First-principles data

* HgAg<sub>2</sub>GeSe<sub>2</sub>Te<sub>2</sub> (Fmm2, orthorhombic), (110) slab, film thickness 12.3 Å: r²SCAN+rVV10 (remark: doubtful: the cells may differ in a second way, such as a distortion that only some of them made, so their differences needn't come from the stated change) valence band maximum below the vacuum level 5.72 eV
* K2CdPbO4 (P2/m): MACE-MPA-0 (machine-learned potential) bulk modulus B 69 GPa
* ZrRb<sub>2</sub>Br<sub>6</sub> (I4/m, tetragonal): CAM-B3LYP calculated largest spacing between adjacent energy levels near the Fermi level 6.867 eV, calculated ε(lowest unoccupied) − ε(highest occupied) 6.867 eV
* TcCs<sub>2</sub>Br<sub>6</sub> (Fm-3m, cubic), (110) slab, film thickness 3.7 Å: HSE06 calculated E<sub>gap</sub> 0.00 eV
* Ru<sub>3</sub>ZrC (R-3m, rhombohedral): r2SCAN V/N 13.5 Å3/atom
* Zn<sub>2</sub>HgS<sub>2</sub>Se (R3m, rhombohedral): r²SCAN+D3(BJ) V/N 22.2 Å3/atom
* Ca4GeP (P4/mmm), Cd substituting for Ca, 1 in 16: PBEsol DOS near E<sub>F</sub> (about ±0.4 eV) 0.428 states/eV per atom
* Sn<sub>2</sub>TaS<sub>4</sub>Se<sub>2</sub> (P-3m1, trigonal), Al atom occupying a Sn lattice site (Al<sub>Sn</sub>), 1/8 substitution: r²SCAN+D3(BJ) DOS near E<sub>F</sub> (about ±0.4 eV) 0.313 states/eV per atom